[r2SCAN+U] Mn3In2Sb3O14 (C2/m), (110) surface, ending in half a plane of O over O, from the bulk band edges: E_vac − E_CBM = 4.85 eV
[r2SCAN] Hf3Ge2 (P4/mbm, no. 127), (001) facet, outermost layer 2 Hf, subsurface HfGe2: vacuum work function = 3.83 eV